{"compound": "reaction Ru(acac)2(CO)2* → Ru(CH3C(O)CHC(CH2)O)(acac)(CO)2* + H* on Ru(10-15)", "system": "acac: acetylacetonate", "method": "RPBE//rev-vdW-DF2", "remark": "this method puts whole depositions too far uphill", "reaction energy relative to isolated adsorbed species, without coadsorbate interactions [eV]": -1.42}
{"compound": "bare Ir(111)", "system": "reaction MoOCl4 → MoOCl3* + Cl*, 1.02 nm² cell, gas at 10 Pa", "method": "transition-state theory on r²SCAN+rVV10", "remark": "this method missed its lab check on sticking probabilities; a lower, reacted state exists; other bonds change too; the adsorbed molecule has a nearly broken bond; the product can fall back, so it assumes a further step that takes 1 s", "base-10 logarithm of the per-site net rate in s⁻¹ at 150 °C, assuming no competing reactions": 2.9, "base-10 logarithm of the per-site net rate in s⁻¹ at 250 °C, assuming no competing reactions": 2.4, "base-10 logarithm of the per-site net rate in s⁻¹ at 350 °C, assuming no competing reactions": 2.1, "base-10 logarithm of the per-site net rate in s⁻¹ at 450 °C, assuming no competing reactions": 1.9}
{"compound": "vapor-phase elimination of atomic F from RuF(CO)₃ to give Ru(CO)₃", "method": "r²SCAN-D4//ωB97X-D3(BJ)", "remark": "not checked against measurements", "bond dissociation energy D_0 [eV]": 4.26}
{"compound": "hydroxylated monoclinic ZrO2(-111), with 4.5 bridging OH per nm²", "system": "HfCl4 adsorbed on a full inhibitor layer of aniline (bound by aniline + OH* → C6H6N* + H2O; 2.3 per nm²), less one molecule per cell,, 1.33 nm² cell", "method": "ωB97M-V//r²SCAN+rVV10", "remark": "not checked against measurements; includes a rearrangement of the surface", "adsorption energy of the intact molecule, negative when bound [eV]": -3.19}
{"compound": "acetic acid adsorbed on W(110), with half a layer of O in threefold hollows (2×1)", "system": "adsorbed as the whole molecule, 0.88 per square nanometre", "method": "vdW-DF2", "remark": "not checked against measurements", "electronic adsorption energy ΔE_ads, exothermic negative [eV]": -0.84}
{"compound": "rutile SnO₂", "space_group": "P4₂/mnm", "system": "B_Sn center, charge state -1, off-site B (interstitial–vacancy-like), free-carrier scattering neglected, defect concentration 1×10²⁰ cm⁻³, 300 K, RTA", "method": "HSE06 (partly with r²SCAN force constants) + T-matrix and Boltzmann transport", "remark": "the same calculation in r2SCAN missed its lab check on dopants that give free carriers; the defect's scattering is probably a little low", "vibrational frequency below which modes carry 50% of the phonon heat flux [THz]": 2.2, "MFP at the 50% point of the phonon thermal conductivity accumulation function [nm]": 77}
{"compound": "amorphous oxide with a metal composition of In:Ga:Zn = 2:2:1", "system": "Ga atom (bonded to 5 O; 3.73 Å from the defect) at interstitial H (charge -1; as H on metal; nearest metals Zn at 1.6 Å, In at 2.0 Å, In at 3.3 Å, Ga at 3.4 Å and In at 3.6 Å)", "method": "DFT (r2SCAN)", "remark": "such values missed their lab check; a learned potential made the glass; usually not the lowest form at this charge; includes a lasting rearrangement of the glass", "⁷¹Ga quadrupolar coupling constant C_Q [MHz]": 7.6, "ηQ": 0.15}
{"compound": "perovskite SrTiO₃:La,Al (6 La_Sr + 6 Al_Ti per 8 f.u.)", "system": "one quasi-random cell, stress-free, space group Ama2", "method": "r²SCAN+rVV10", "remark": "not checked against measurements", "VBM O fraction": 0.96, "Ti contribution to the conduction band minimum": 0.83, "O contribution to the conduction band minimum": 0.13}
{"compound": "aqueous cleavage of the Si-O bond of Si(OPO(OH)2)(OSiH3)2-OSiH3 (a cluster model of SiO2) by water", "system": "neat H₂O, associative path, 3 added explicit H₂O", "method": "LC-ωPBE-D3(BJ)/SMD//B3LYP-D4", "remark": "this method missed its lab check", "maximum Gibbs energy rise from the reactants or any minimum to a later transition state at 25 °C [kJ/mol]": 63.7, "log10(k_Eyring/s⁻¹) per bond at 25 °C in pure water": 1.6}
{"compound": "AlSb", "space_group": "F-43m", "system": "Ti on Al's site", "method": "r²SCAN+rVV10", "remark": "the spin is unsure", "no. of unpaired electrons for defect charge +1": 0.0, "no. of unpaired electrons for defect charge 0": 1, "no. of unpaired electrons for defect charge -1": 2, "Ti local moment for q = 0 (PAW sphere) [μB]": 0.95, "Ti local moment for q = -1 (PAW sphere) [μB]": 1.50}
{"compound": "gas-phase ion-pair formation e⁻ + Ge(O)Me → GeMe⁺ + O⁻ + e⁻", "method": "PBE0-D3(BJ)//ωB97X-D3(BJ)", "remark": "not checked against measurements", "thermochemical reaction threshold ΔE(0 K) [eV]": 10.21}
{"compound": "zinc-blende GeSi", "space_group": "F4̄3m", "system": "O_Ge center, ordered structural model, 1×10²⁰ neutral defects per cm³, oxygen displaced from the lattice site on relaxation, like an interstitial with an adjacent vacancy", "method": "PBEsol (partly with r²SCAN force constants) + T-matrix and Boltzmann transport", "remark": "the same calculation in r2SCAN missed its lab check; from a small supercell, whose images affect the defect strongly; the real, disordered material conducts heat much less well; sensitive to a small gap between the defect's levels", "mode-averaged phonon-defect scattering rate at 0.5 THz with only the interatomic force constants (IFCs) perturbed [ns⁻¹]": 0.079, "mode-averaged phonon-defect scattering rate at 1 THz with only the interatomic force constants (IFCs) perturbed [ns⁻¹]": 1.5, "mode-averaged phonon-defect scattering rate at 1.5 THz with only the interatomic force constants (IFCs) perturbed [ns⁻¹]": 16, "mode-averaged phonon-defect scattering rate at 2 THz with only the interatomic force constants (IFCs) perturbed [ns⁻¹]": 160, "mode-averaged phonon-defect scattering rate at 3 THz with only the interatomic force constants (IFCs) perturbed [ns⁻¹]": 110, "mode-averaged phonon-defect scattering rate at 4 THz with only the interatomic force constants (IFCs) perturbed [ns⁻¹]": 100}
{"compound": "the gas-phase reaction Al(Me-amd)(CH3)2 → Al(CH3NC(CH2)NCH3)(CH3) + CH4", "system": "Me-amd: N,N'-dimethylacetamidinate", "method": "transition-state theory on PBE0-D3(BJ) with Lindemann falloff", "remark": "the same calculation in ωB97M-V missed its lab check on main-group rates", "log10 k (s⁻¹) at 300 °C in 100 Pa N₂": -10.7}
{"compound": "melt-quenched amorphous InGaZnO₄ (quench rate 270 K/ps)", "system": "Ga atom (bonded to 4 O at 1.82 to 1.88 Å), non-defective cell, melt-quench realization 3", "method": "r²SCAN with semicore states", "remark": "such values missed their lab check; a learned potential made the glass", "⁷¹Ga quadrupolar coupling constant C_Q [MHz]": -18.0}
{"compound": "Nb at the coincidence interface of Mo(110) with Ti-terminated TiN(111)", "system": "most stable site, one solute atom per 0.98 nm², matched at 14:13 surface cells, rotated by 0.8°, TiN strained by 0.2% and -2.7%", "method": "DFT (r2SCAN)", "remark": "an idealized interface, with no sites tried inside the TiN", "d_min(Nb-Mo) at the Nb solute [angstrom]": 2.70, "Bader charge on the Nb solute atom [e]": 0.69, "m_Hirshfeld of the Nb solute [μB]": 0.00, "Voronoi volume of the Nb solute [Å3]": 15.9}
{"compound": "bare Mo(110)", "system": "reaction MoO2Cl2 → MoO2Cl* + Cl* at a full inhibitor layer of 1,2,4-triazole (bound by triazole → C2H3N3*; 2.6 per nm²), 1.54 nm² cell", "method": "rev-vdW-DF2//r²SCAN+rVV10", "remark": "not checked against measurements", "apparent barrier (transition state vs. separated reactants) [eV]": -1.17, "activation energy from the adsorbed state [eV]": 1.29, "ΔEr for forming the adsorbed products from the non-interacting reactants [eV]": -2.65}